{"formula": "AgS2Sc", "sg": "No. 156", "xc": "r2SCAN", "remark": "without LO-TO splitting", "top zone-centre optical mode [cm-1]": 357}